Calculated properties

| compound | case | functional | remark | lower end of the Ta–Ta bond-length range [Å] | max. Ta-Ta bond distance [Å] | Ta–C bond length to the adsorbate [Å] |
|---|---|---|---|---|---|---|
| bare (110)-oriented tantalum surface | surface Ta atom (bonded to 10 Ta, and to C of the adsorbate; level with the adsorbate-free surface's top heavy atom) beside reacted Pt(MeCp)Me3 (split into C8H13Pt (on Ta) and CH3 (on Ta)), adsorbate coverage of 0.81 per nm² | r2SCAN+rVV10 | other products may be lower | 2.77 | 3.33 | 2.34 |